Calculated properties

Calculations on Al incorporated on the Zn sublattice in ZnNi2Se4 (I4_1/amd, no. 141) (1/4 substitution) with PBEsol yield a density of states within about 0.4 eV of the Fermi level of 0.601 states/eV per atom.